Computed values

[PBEsol on HSE06 geometries] θ-Al2O3 (space group C2/m), Mg on Al's site next to Mg on Al's site, charge +1, spin 3/2, on the Al site with 4 O at a mean 1.77 Å and the Al site with 6 O at a mean 1.93 Å, about C1 symmetry, nucleus: O with 3 Al at 1.79 to 1.97 Å, 4.74 Å from the atom with the most spin: Fermi contact hyperfine coupling a_iso of ¹⁷O = -11.1 MHz, ¹⁷O dipolar hyperfine coupling T (A∥ = a_iso + 2T) = -14.3 MHz, ¹⁷O quadrupole coupling constant = -1.46 MHz, Voronoi spin population of the atom = 0.265 electrons
[r2SCAN on HSE06 geometries] bixbyite In2O3, zinc–silicon complex (Zn_In–Si_In), charge +1, spin 1/2, on the In site with 6 O at a mean 2.19 Å and the In site with 6 O at a mean 2.19 Å, about C1 symmetry, nucleus: O with 1 Si at 1.65 Å and 1 In at 2.33 Å, 2.23 Å from the atom with the most spin (remark: a lower, rearranged state exists; in a test radical the isotropic part was over 25% off the all-electron value): Fermi contact hyperfine coupling a_iso of ¹⁷O = -67.2 MHz, ¹⁷O dipolar hyperfine coupling T (A∥ = a_iso + 2T) = -67.4 MHz